With N12, we obtain for half-Heusler BiCoHf a hole mass (harmonic mean over directions) of 0.424 m_e, a shear modulus (Hill average) of 70.10 GPa, a Young's modulus (Hill average) of 179.6 GPa, an elastic constant C11 of 262.8 GPa and an elastic constant C12 of 73.37 GPa.

With r2SCAN meta-GGA, we obtain for As2PSc6Se3 in C2/m, monoclinic (+2.4% [100] uniaxial strain) a volume of 20 Å³ per atom.

Calculations on RuTaTi2 in P4/mmm, tetragonal with PET-OMat-S (machine-learned potential) yield a shear modulus (Hill average) of 67.78 GPa, a Young's modulus (Hill average) of 179.5 GPa, an elastic constant C11 of 270.7 GPa, an elastic constant C12 of 136.6 GPa, an elastic constant C13 of 120.2 GPa and an elastic constant C33 of 242.1 GPa.

With r2SCAN meta-GGA, we obtain for GeSi in R-3m, rhombohedral (biaxially strained by +1.5% in the (0001) plane, cell otherwise fixed) a computed smallest direct gap of 0.610 eV.